Computed values

| Crystal | Symmetry | System | Functional | Result |
|---|---|---|---|---|
| rhombohedral NaLi2Rh3S6 | No. 148 | +1.6% axial strain along [0001] at fixed cross-section | SevenNet-l3i5 (machine-learned potential) | energy relative to the unstrained cell 1.142 meV/atom; uniaxial stress, positive in tension 1.319 GPa |
| scheelite-type NaO4I | - | -0.5% (001) biaxial strain | PBEsol | energy relative to the unstrained cell 0.267 meV/atom; mean in-plane stress, positive in tension -0.325 GPa |
| tetragonal CuCdGe2As4 | No. 82 | -2.4% (001) biaxial strain | r2SCAN | energy relative to the unstrained cell 6.368 meV/atom; mean in-plane stress, positive in tension -1.940 GPa |
| trigonal barium disilicide | No. 164 | ε_[1-100] = -3%, uniaxial | CHGNet 0.3.0 (machine-learned potential) | energy relative to the unstrained cell 1.873 meV/atom; uniaxial stress, positive in tension -0.878 GPa |
| orthorhombic V11Co | No. 71 | ε_[001] = +1.2%, uniaxial | MEAM (force field) | energy relative to the unstrained cell 0.823 meV/atom; uniaxial stress, positive in tension 1.621 GPa |
| rhombohedral In4Te2SeS | No. 160 | (0001) in-plane biaxial strain of +2.25%, no out-of-plane cell relaxation | PET-OMat-S+D3(BJ) (machine-learned potential) | energy relative to the unstrained cell 7.214 meV/atom; mean in-plane stress, positive in tension 1.577 GPa |
| Fe5Pt4Ni | P4/mmm | -1.5% uniaxial strain along [001] | EAM (force field) | energy relative to the unstrained cell 0.307 meV/atom; uniaxial stress, positive in tension -0.447 GPa |
| monoclinic MgBeZn4S6 | No. 8 | ε_[100] = +1%, uniaxial | PET-OMat-S (machine-learned potential) | energy relative to the unstrained cell 0.527 meV/atom; uniaxial stress, positive in tension 0.859 GPa |